DFT results

HfSSe, freestanding sheet / GGA-PBEsol / electron affinity: 5.0 eV
gallium(II) selenide (GaSe), freestanding sheet, uniaxially strained by +1% along a shortest lattice vector / GGA-PBEsol / electron affinity: 3.9 eV
Mo$_{2}$S$_{3}$Te, freestanding sheet, isotropic in-plane strain of -1.5% / GGA-PBEsol / electron affinity: 3.9 eV
stannous oxide (SnO), freestanding sheet, uniaxially strained by -0.5% along a shortest lattice vector / GGA-PBEsol / electron affinity: 2.5 eV
diarsenic trisulfide (As$_{2}$S$_{3}$), freestanding sheet, +1% in-plane uniaxial strain perpendicular to the shortest lattice vector / SCAN / electron affinity: 3.8 eV
palladium ditelluride (PdTe$_{2}$), freestanding sheet / WC / electron affinity: 3.9 eV
BiSbSe$_{3}$, freestanding sheet / HSE06@PBE (remark: doubtful) / electron affinity: 4.9 eV
Sb$_{2}$Se$_{2}$Te, freestanding sheet / r2SCAN meta-GGA (remark: doubtful) / electron affinity: 4.2 eV
MgCdI$_{4}$, freestanding sheet / PBE+D3 / electron affinity: 3.7 eV
Sb$_{2}$SeTe$_{2}$, freestanding sheet / DFT-LDA (remark: doubtful) / electron affinity: 4.8 eV
Hg$_{2}$CrO$_{4}$, freestanding sheet, in the Hg$_{2}$MoO$_{4}$ lattice / r2SCAN meta-GGA (remark: doubtful) / electron affinity: 5.6 eV
RuMnCl6, sheet / GGA-PBEsol (remark: doubtful) / electron affinity: 5.8 eV